{"compound": "intermetallic Ag9AuSn4", "space_group": "P1, #1", "system": "intermediate pair", "method": "r2SCAN", "electronic density of states near the Fermi level (within about 0.4 eV) [states/eV per atom]": 0.296, "pair interaction energy E_int (negative values indicate attraction) [eV]": -0.006}
{"compound": "pyrochlore Eu2Hf2O7", "system": "neutral vacancy on the Eu sublattice, 44-atom supercell", "method": "HSEsol", "total spin magnetic moment of the cell [μ_B]": 39, "maximum local spin moment [μ_B]": 5.972}
{"compound": "Al6As5Sb", "space_group": "P-4m2, #115", "system": "As-site Te (site 3 of 3), substitution level 1/20", "method": "HSE06", "remark": "doubtful: it includes the strain energy of another functional's geometry", "substitution energy E_sub [eV]": 1.4}
{"compound": "(100)-oriented TiCuGeSi surface", "space_group": "P4/nmm, #129", "system": "10.8 Å slab", "method": "r2SCAN", "electronic density of states near the Fermi level (within about 0.2 eV) [states/eV per atom]": 0.605}
{"compound": "zirconium cobalt silicide (Zr2Co3Si4)", "space_group": "Cmce, #64", "method": "PET-OMat-S (machine-learned potential)", "formation energy from the elements [eV/atom]": -0.8}
{"compound": "intermetallic Y5Ir2", "space_group": "P-1, #2", "system": "Ir-site Cu, substitution level 1/8", "method": "r2SCAN", "substitution energy E_sub [eV]": 2.1}
{"compound": "scandium rhodium gallium silicide (Sc3RhGa3Si2)", "space_group": "P-62m, #189", "system": "(10-10) surface plane, 17.0 Å slab", "method": "r2SCAN", "WF [eV]": 3.6}
{"compound": "copper titanium germanide (CuTiGe)", "space_group": "I4/mmm, #139", "system": "(100) surface plane, 10.8 Å slab", "method": "HSE06", "theoretical VBM–CBM gap [eV]": 0.0}
{"compound": "(110)-oriented intermetallic CoNiCuAl3 surface", "space_group": "P4mm, #99", "system": "4.1 Å slab", "method": "PBEsol+SOC", "WF [eV]": 4.8}
{"compound": "scandium rhodium silicide (ScRhSi3)", "space_group": "Cmmm, #65", "system": "(100) surface plane, 5.9 Å slab", "method": "r2SCAN", "theoretical VBM–CBM gap [eV]": 0.0}
{"compound": "(010)-oriented Ba4TeI4 surface", "space_group": "C2/m, #12", "system": "7.3 Å slab", "method": "BEEF-vdW", "electronic density of states near the Fermi level (within about 0.2 eV) [states/eV per atom]": 0.829}
{"compound": "CaLaPt2Ni6B2", "space_group": "P6/mmm, #191", "system": "neutral La-on-Pt antisite defect, pure-element reservoirs, 36-atom supercell", "method": "r2SCAN", "formation energy [eV]": 1.1}
{"compound": "antiferrodistortive SrTiO3", "system": "Sr-site Bi, substitution level 1/8", "method": "BEEF-vdW", "remark": "doubtful", "total spin magnetic moment of the cell [μ_B]": 0.321, "maximum local spin moment [μ_B]": 0.041}
{"compound": "zirconium titanium germanide (ZrTi6Ge4)", "space_group": "R-3m, #166", "system": "(0001) surface plane, 7.0 Å slab", "method": "PBEsol", "surface formation energy [J/m²]": 1.9}
{"compound": "zirconium molybdenum silicide (ZrMoSi)", "space_group": "Pnma, #62", "system": "(100) surface plane, 13.9 Å slab", "method": "mBEEF", "electronic density of states near the Fermi level (within about 0.2 eV) [states/eV per atom]": 0.554}
{"compound": "GaB2As3", "space_group": "Cm", "method": "PBEsol", "remark": "doubtful: it relaxed to a cell whose proportions differ from the given one's by over 8%", "Voigt–Reuss–Hill shear modulus [GPa]": 83.95, "modulus of elasticity (Hill average) [GPa]": 200.6, "ν (Hill average)": 0.195, "polycrystalline longitudinal elastic wave velocity vl [km s⁻¹]": 6.410, "vt (polycrystal) [km s⁻¹]": 3.947, "elastic Debye temperature θD [K]": 512.0}
{"compound": "intermetallic YZr2Cu9", "space_group": "R-3m, #166", "method": "r2SCAN", "cell parameter a [Å]": 5.018, "unit cell dimension c [Å]": 24.25}
{"compound": "(001)-oriented intermetallic Ta5Ru6Pt surface", "space_group": "Immm, #71", "system": "6.3 Å slab", "method": "optPBE-vdW", "theoretical VBM–CBM gap [eV]": 0.0}
{"compound": "barium palladium antimonide (BaPd2Sb2)", "system": "thin film exposing the (100) face, with a thickness of about 7 Å", "method": "PBEsol", "WF [eV]": 3.8}
{"compound": "(11-20)-oriented intermetallic PtNi2Cu3 surface", "space_group": "P-6m2, #187", "system": "6.4 Å slab", "method": "PBEsol", "surface formation energy [J/m²]": 2.1}
{"compound": "PbTiO3", "space_group": "P21/m", "system": "Sb substituting for Pb, 1 in 6", "method": "r2SCAN", "total spin magnetic moment of the cell [μ_B]": 1, "maximum local spin moment [μ_B]": 0.362}
{"compound": "NaCl-type ZrAs", "method": "PET-OMAD-S (machine-learned potential)", "highest Gamma-point phonon wavenumber of the calculated cell [cm⁻¹]": 238.7}
{"compound": "calcium gallium oxide (Ca2Ga2O5)", "space_group": "Ima2, #46", "system": "Ga-site P (6-fold site), substitution level 1/8", "method": "PBEsol", "substitution energy E_sub [eV]": 2.4}
{"compound": "PbCdSeTe", "space_group": "R3m", "method": "SCAN0", "theoretical largest Eg near the Fermi energy [eV]": 2.957, "theoretical electronic gap between occupied and empty levels [eV]": 2.957}